Calculated properties

monoclinic CaMnF₆ (010) surface [C2/m], 14.3 Å film / SevenNet-l3i5 (machine-learned potential) / specific surface energy: 0.57 J/m2
CsRbH2Cl4 [I422], (100) surface, 3.6 Å film / DFT (r2SCAN) / specific surface energy: 0.15 J/m2